Compound & Symmetry & System & Functional & Remark & Result \\
\hline
gaseous Ru(allyl)Br & - & name: (allyl)bromoruthenium & binary-encounter-Bethe (BEB) theory on G0W0 levels//ωB97X-D3(BJ) & not checked against measurements & maximum of the total ionization cross section σ$_{ion}$(E) for electron collisions 18.9 Å²; E(σ$_{max}$) for electron-impact ionization 68 eV \\
aqueous reaction of water with the SiGe model cluster SiF$_{3}$-Ge(GeH$_{3}$)$_{3}$ that breaks the Si–Ge bond & - & model with 3 extra explicit waters, reacting associatively in pure water & PBE0-D3(BJ)/SMD//B3LYP-D4 & this method missed its lab check; in ωB97M-V/SMD it lies below a neighboring minimum, so is no barrier from that side & Gibbs energy ΔG of transition state 3 (hydrogen transfer step) with respect to infinitely separated reactants at 25 °C 39.9 kJ/mol \\
aqueous Si–N cleavage of the Si(NHSiH$_{3}$)$_{3}$-NH$_{2}$ cluster model of SiN_x with water as the reactant and HF as the promoter & - & with 3 extra explicit water molecules and 1 M etchant, via an associative route & PBE0-D3(BJ)/SMD//B3LYP-D4 & this method missed its lab check; another of the molecules may react from a side branch more easily; ωB97M-V's Si-N barriers are far below those from measured etch rates & Δ‡G at 25 °C (greatest increase from the reactants or any preceding local minimum) 51.0 kJ/mol; log10(k$_{Eyring}$/s⁻¹) per bond at 25 °C with 1 mol/L etchant 3.9 \\
SiO$_{2}$/Si$_{0.5}$Ge$_{0.5}$(001) strained to Si & - & Si dangling bond (backed by two Si and one Ge, a centre of the Pb family) with added F near the interface, depth in Si$_{0.5}$Ge$_{0.5}$ = 0.9 Å, relative to interface 1 & r2SCAN meta-GGA & one site in one model; one charge is only metastable; a lower structure may be missing; the passivant doesn't stay bonded at the defect; the defect moves or rebonds away from this site; its rebonding leaves an atom further out short of a bond; the same calculation in HSE06 missed its lab check & 0/-1 trap level above the Si$_{0.5}$Ge$_{0.5}$ valence band edge 1.91 eV \\
amorphous In-Ga-Zn oxide (In:Ga:Zn = 4:2:3) & - & O atom (bonded to 2 In, 1 Ga and 1 Zn; 3.50 Å from the defect) at an O vacancy with one H 2.7 Å away (charge -1; as H on metal; the missing O was bonded to 1 In, 1 Ga and 1 Zn; the metals nearest to the vacant site are Zn at 1.8 Å, In at 1.8 Å, In at 2.8 Å, In at 2.9 Å and Ga at 3.1 Å) & r2SCAN meta-GGA & not checked against measurements; a learned potential made the glass; metals trap two of the electrons, and in HSE06 such forms are almost never as stable as charge +1; without the cell's charged background, about 0.2 eV higher per unit of positive charge; with the core hole its sign may differ & initial-state ΔBE(O 1s) vs. the O mean in the defect-free film -0.14 eV; initial-state O 1s core-level shift (CLS) from the same atom's binding energy in the pristine structure -0.06 eV \\
Al(N(CH3)2)(hfac) adsorbed on Al/Cu-terminated θ-CuAl2(101) & - & hfac: hexafluoroacetylacetonate & RPBE//rev-vdW-DF2 & the same calculation in rev-vdW-DF2 missed its lab check & formation energy, reference states Al(s), CH$_{4}$(g), NH$_{3}$(g), H$_{2}$O(g), HF(g) and H$_{2}$(g) 11.43 eV \\
h-BN & P6$_{3}$/mmc, No. 194 & $\mathrm{C_{B}}$–$\mathrm{N_{B}}$ pair, at the measured lattice, charge 0, spin 1/2, about C1 symmetry, nucleus: N with 1 C at 1.28 Å and 1 B at 1.44 Å, 2.21 Å from the atom with the most spin & DD-PBE0 on HSE06 geometries & - & ¹⁴N isotropic hyperfine coupling constant 33.7 MHz; dipolar hyperfine coupling T of ¹⁴N (A∥ = A$_{iso}$ + 2T) 3.60 MHz; C$_{Q}$(¹⁴N) -4.12 MHz; atomic spin population (Voronoi partitioning) 0.057 electrons \\
cubic BAs & - & $\mathrm{As_{B}}$–$\mathrm{Be_{B}}$ pair, most stable configuration of each charge state & HSE06 hybrid DFT & not checked against measurements & defect level E(+1/0) − E$_{v}$, hydrostatic strain with ΔV/V₀ = -1.5% 1.211 eV; defect level E(+1/0) − E$_{v}$, hydrostatic strain with ΔV/V₀ = +1.5% 1.191 eV; thermodynamic transition level +1/0 above the valence band edge for -2% biaxial strain on (001), in the most stable defect orientation 1.084 eV; thermodynamic transition level +1/0 above the valence band edge for +2% biaxial strain on (001), in the most stable defect orientation 0.957 eV; (+1/0) charge transition level above the VBM at -1% strain under uniaxial stress along [110], most favorable defect orientation 1.119 eV; (+1/0) charge transition level above the VBM at +1% strain under uniaxial stress along [110], most favorable defect orientation 1.125 eV \\
zinc-blende GaAs & - & $\mathrm{Bi_{Ga}}$, μ$_{tot}$(q = +2) = 0 μB, μ$_{tot}$(q = +1) = 1 μB & HSE06 hybrid DFT & - & ΔQ (+2/+1) 1.51 amu^½ Å; largest atomic displacement between the +2 and +1 charge states 0.06 Å \\
2-atom Mo cluster on clean Si(100), p(2×2) asymmetric-dimer reconstruction & - & most stable configuration found, no reaction with the surface & HSE06+D3(BJ)//r2SCAN+rVV10 & the same calculation in r2SCAN+rVV10 missed its lab check; may include a change of the surface itself; the intact adatom is only metastable; rests on an intact structure that is metastable against reacting with the surface; the program warned about an electronic state & energy per atom to break the cluster up completely into isolated adatoms on the surface 0.70 eV; adatom detachment energy (one atom, final state an isolated adatom) 1.39 eV \\
α-Al$_{2}$O$_{3}$ & R-3c, No. 167 & $\mathrm{Ca_{Al}}$–$\mathrm{Cu_{i}}$ pair, most stable configuration of each charge state & HSE06 hybrid DFT & the supercell may bias an open shell's anisotropy; not checked against measurements & ΔE$_{f}$ (q = +2, E$_{F}$ = E$_{VBM}$) at a hydrostatic volume change ΔV/V$_{0}$ = -1.5% 611 meV; ΔE$_{f}$ (q = +2, E$_{F}$ = E$_{VBM}$) at a hydrostatic volume change ΔV/V$_{0}$ = +1.5% -598 meV; formation enthalpy change of the defect in charge state +2 with -2% equibiaxial strain in the (001) plane, Fermi energy at the valence-band edge 1177 meV; formation enthalpy change of the defect in charge state +2 with +2% equibiaxial strain in the (001) plane, Fermi energy at the valence-band edge -679 meV; formation enthalpy change of the defect in charge state +2 with uniaxial loading along [100] to -1% strain, preferred orientation, Fermi energy at the valence-band edge 193 meV; formation enthalpy change of the defect in charge state +2 with uniaxial loading along [100] to +1% strain, preferred orientation, Fermi energy at the valence-band edge -139 meV \\
rutile TiO$_{2}$ & - & $\mathrm{Ru_{Ti}}$, charge +2, spin 1, about C2 symmetry, nucleus: Ti with 6 O at 1.83 to 2.12 Å, 3.04 Å from the atom with the most spin, mean of 2 alike & DD-PBE0 on HSE06 geometries & - & atomic spin population (Voronoi partitioning) 0.008 electrons \\
TaC & Fm-3m & Os migration by the interstitial mechanism & r2SCAN meta-GGA & - & Bader charge on Os in the most stable configuration 0.00 e; magnetic moment of Os in the lowest-energy state 0 Bohr magnetons; ground-state relaxation volume 26.6 Å³; shortest Os-C distance in the lowest-energy state 1.98 Å; shortest Os-Ta distance in the lowest-energy state 2.24 Å \\
3C-SiC & F-43m, No. 216 & $\mathrm{C_{Si}}$–$\mathrm{N_{C}}$ pair, most stable configuration of each charge state & HSE06 hybrid DFT & not checked against measurements & V$_{rel}$ (q = +1, E$_{F}$ = VBM) -9.0 Å³; relaxation volume ΔV$_{rel}$ of the +1 charge state, Fermi energy at the conduction band edge -9.4 Å³; strain derivative of the defect formation energy, dE_f/dε, for biaxial tension in the (001) plane, q = +1, E$_{F}$ at the VBM 173 meV/%; strain sensitivity of the defect formation energy under [110] uniaxial tensile stress, signed minimum over orientations (q = +1, Fermi level at VBM) 16 meV/%; strain coefficient of the formation energy (tension positive) for uniaxial loading along [110] with free lateral relaxation, most positive over orientations, charge +1, Fermi level at E$_{V}$ 166 meV/% \\
hydroxylated m-ZrO$_{2}$(-111) (4.5 μ-OH per nm²) & - & band of the rock of CH3 bonded to Si (mixed with the antisymmetric Si-C stretch of CH3 bonded to Si; the lower in wavenumber of 2 such; 2 modes per cell) at the reacting site after the step O-H* + SiMe3(NMe2) → O-SiMe3* + HNMe2, cell area 1.3 nm² & DFT (PBEsol) & not checked against measurements; the product may have lower forms & I$_{IR}$ per cell (E ⊥ surface) 0.0 km/mol \\
orthorhombic TiSi$_{2}$ & Cmcm, No. 63 & $\mathrm{Ta_{Si}}$, lowest-energy inequivalent site & r2SCAN meta-GGA & not checked against measurements & Ta impurity formation energy, referenced to bulk Ta and bulk Si 1.13 eV \\